r2SCAN gives monoclinic Zn₄Ga₄Sn (space group C2/m, monoclinic) an orbital-resolved DOS at E_F for Zn 3d (eV⁻¹ per Zn atom) of 0.009, an orbital-resolved DOS at E_F for Ga 4s (eV⁻¹ per Ga atom) of 0.068, an orbital-resolved DOS at E_F for Ga 4p (eV⁻¹ per Ga atom) of 0.31, an orbital-resolved DOS at E_F for Sn 5s (eV⁻¹ per Sn atom) of 0.061 and an orbital-resolved DOS at E_F for Sn 5p (eV⁻¹ per Sn atom) of 0.44.
HSE06 gives rhombohedral Zn₄InSe₅ (space group R3m, rhombohedral) a calculated bandgap of 0.00 eV.
r2SCAN predicts that the 193Ir Mössbauer spectrum of Zr3IrAl3Si2 (space group P-62m) has an iridium isomer shift referenced to metallic iridium of 0.91 mm/s.
r2SCAN+U+rVV10 predicts that Sr3MnBr8 (space group C222) has an electron effective mass along c of 0.61 m0, a m_e* along a of 0.87 m0 and an effective mass of electrons along the crystallographic b axis of 0.91 m0.